## LiLa<sub>2</sub>NbO<sub>6</sub> [R3, #146]
MACE-MPA-0 (machine-learned potential) results
bulk modulus: 58 GPa

## VNi2Ga [Fm-3m]
PET-OMAD-S (machine-learned potential) results
bulk modulus: 192 GPa